DFT results

Rh₇In in Fm3̄m, No. 225 by DFT (r2SCAN) => ΔHf -0.1 eV/atom
Pb₂Sn₂Se₃Te in Amm2, No. 38 by rVV10 => cell volume per atom 30 Å³/atom